First-principles data

crystal & space group & method & bulk modulus [GPa] \\
\hline
K3LuBrCl5 & P1, #1 & DFT-PBEsol & 15 \\
Be3Cd2Zn2Se7 & R3m, #160 & PET-OMAD-S (machine-learned potential) & 62 \\
TaGa2Al & I4/mmm, #139 & PET-OMat-S (machine-learned potential) & 130 \\
ZrW2SSe5 & Cm, #8 & GFN1-xTB (tight binding) & 49 \\
BaInSnH & P3m1, #156 & PET-OMAD-S (machine-learned potential) & 37 \\
Sc3Pt2Mg & P4/mmm, #123 & hybrid DFT (HSE06) & 86 \\
Hg4Zn2SeTe5 & Cm & SevenNet-l3i5 (machine-learned potential) & 36 \\
Cs2SrSn2Se3S & Cm, #8 & DFT-PBEsol & 23 \\
YCuAg & C2/m, #12 & MACE-MPA-0 (machine-learned potential) & 75 \\
ZnHfN2 & I41/amd, #141 & DFT-PBEsol & 195 \\
Cs3RbAu2P2 & Pm, #6 & hybrid DFT (HSE06) & 18 \\
SnHfSi2O8 & C2/m & PET-OMAD-S (machine-learned potential) & 244 \\
ScRhFeCd & F-43m, #216 & PET-OMat-S (machine-learned potential) & 118 \\
AlBAsSb & Pmm2, #25 & PET-OMat-S (machine-learned potential) & 75 \\
CdZn3SeTe3 & R3m, #160 & DFT-PBEsol & 51 \\
AgCu2AsSe4 & I-42m, #121 & DFT-PBEsol & 67 \\
CuNb5 & Cmmm, #65 & hybrid DFT (HSE06) & 177 \\
Zr2CSi & Pmc21, #26 & DFT-PBEsol & 181 \\
NiAu2Zn & Pmmm, #47 & DFT-PBEsol & 170 \\
Ba2ScSnO6 & Fm-3m, #225 & SevenNet-l3i5 (machine-learned potential) & 131 \\
RuCu4 & R-3m, #166 & DFT-PBEsol & 196 \\
CsVS2 & C2/c, #15 & DFT-PBEsol & 20 \\
Rb2Mg3GeP4 & C222, #21 & PET-MAD-S 1.6 (machine-learned potential) & 29 \\
InYO2 & P63/mmc, #194 & hybrid DFT (HSE06) & 112 \\
In3Al3PN5 & P3m1, #156 & MACE-MPA-0 (machine-learned potential) & 128 \\
In4P3Sb & Amm2 & DFT-PBEsol & 58 \\
Y3AuZn2 & P-3m1 & PET-OMAD-S (machine-learned potential) & 71 \\
Sc5Co4Pd & P4/mmm, #123 & PET-OMat-S (machine-learned potential) & 111 \\
Li2TlAsCl6 & R-3, #148 & DFT-PBEsol & 19 \\
PbGeSi3 & R3m, #160 & PET-OMat-S (machine-learned potential) & 57 \\
MgVO3 & Cmcm, #63 & DFT-PBEsol & 116 \\
ZrAg5Sb & P4/mmm & hybrid DFT (HSE06) & 78 \\